Calculated properties

Calculations on the reaction Ru(chd)(CO)3 → Ru(chd)(CO)2* + CO* (Ru(chd)(CO)3 = tricarbonyl(1,3-cyclohexadiene)ruthenium) at a full inhibitor layer of trimethoxy(propyl)silane (bound by Si(nPr)(OMe)3 → SiC6H15O3* + ½ H2; 1.9 per nm²), less one molecule per cell, on bare Ru(0001) (1.57 nm² cell) with r2SCAN+rVV10 (remark: not checked against measurements) yield a reaction energy (from the separated reactants to the adsorbed products) of -4.49 eV.
Calculations on the reaction [C4H9S]* + InMe3 → Me* + [C4H9S]InMe2* (InMe3 = trimethylindium) at a full inhibitor layer of butanethiol (bound by BuSH → C4H9S* + ½ H2; 5.9 per nm²), less one molecule per cell, on bare Mo(110) (1.54 nm² cell) with optB88-vdW//r2SCAN+rVV10 (remark: not checked against measurements; other bonds change too) yield a reaction energy (from the separated reactants to the adsorbed products) of -0.66 eV.
Calculations on the reaction CH3C(C)NH* → CH3CNH* + C* on Rh(111) with rev-vdW-DF2 (remark: not checked against measurements) yield a reaction energy (each species adsorbed separately) of -0.05 eV.
Calculations on CH₃Cl(a) → CH₃(a) + Cl(a) on the W(110) facet with rev-vdW-DF2 (remark: not checked against measurements) yield a reaction energy (each species adsorbed separately) of -2.43 eV.